Computed values

LiScPdGe (F-43m), lutetium substitutional on scandium, 12.5% Lu-doped by DFT-HSE06 -> calculated widest gap near the Fermi level 0.761 eV, calculated gap between filled and empty levels 0.761 eV
Ag2CdSiSe4 (I-42m), platinum substitutional on silver, 1 in every 8 substituted by MGGAC -> calculated widest gap near the Fermi level 0.319 eV, calculated gap between filled and empty levels 0.000 eV
Ga2TeS (Cm), Si substituting for Ga (site 1 of 6), 1 in 18 by HSE06+D3(BJ) -> calculated widest gap near the Fermi level 1.520 eV, calculated gap between filled and empty levels 0.000 eV
InAl3AsSb3 (Pm) by r2SCAN+D4 -> calculated widest gap near the Fermi level 0.606 eV, calculated gap between filled and empty levels 0.606 eV